{"compound": "rhombohedral bismuth", "space_group": "No. 166", "method": "GGA-PBEsol", "remark": "doubtful", "density of states N(E) averaged over approximately EF ± 0.4 eV [states/eV per atom]": 0.168}